Simulation summary

formula	space group	case	functional	remark	result
Si2CGe	#156	-	DFT-PBEsol	-	average DOS within approximately ±0.4 eV of the Fermi level 0.165 states/eV per atom
TlLi3Te3	#221	thallium-site mercury, substituted fraction x = 1/4	revPBE+D3(BJ)	doubtful: it includes the strain energy of another functional's geometry	substitution energy 0.09 eV
WTaHf2C3	#160	tantalum-site scandium, substituted fraction x = 1/4	DFT-PBE	-	substitution energy -0.08 eV
WSeTe	#186	at a (0001) biaxial strain of -1.5%	PBE+D3(BJ)	-	calculated largest E_g near the Fermi energy 0.737 eV; calculated E_LUMO − E_HOMO 0.737 eV
TiV3O8	Cmmm	-	DFT-PBEsol	-	average DOS within approximately ±0.4 eV of the Fermi level 0.472 states/eV per atom; spin polarisation near the Fermi level 78.71 %; maximum local spin moment 0.777 Bohr magnetons
Al3In2AsSb4	#160	(11-20) facet, t_film = 4.4 Å	DFT-PBE	-	E_vac − E_CBM 3.71 eV
AgSe	#15	(010) facet, t_film = 4.1 Å	DFT (LDA)	-	surface formation energy 0.83 J/m^2
MoRb4Se4	#215	-	PET-OMat-S (machine-learned potential)	-	bulk modulus B_0 13 GPa